Simulation summary

| crystal | space group | case | method | density of states within about 0.2 eV of the Fermi level [states/eV per atom] |
|---|---|---|---|---|
| MgPb$_3$Se$_2$Te$_2$ | Cmm2, #35 | cell parameters taken from MgHg$_3$Se$_2$Te$_2$ | r2SCAN meta-GGA | 0.185 |